Calculated properties

formation of cyclo[C(CH₂CH₃)CH₂CH₂CHCHCH]* and H* from cyclo[C(CH₂CH₃)CH₂CH₂CH₂CHCH]* on the Mo(111) facet; r²SCAN+rVV10//rev-vdW-DF2 (remark: the same calculation in rev-vdW-DF2 missed its lab check); activation barrier from the adsorbed reactant: 0.24 eV
the reaction CNH2* → CNH* + H* on Ru(0001); rev-vdW-DF2 (remark: this method missed its lab check); activation barrier from the adsorbed reactant: 1.20 eV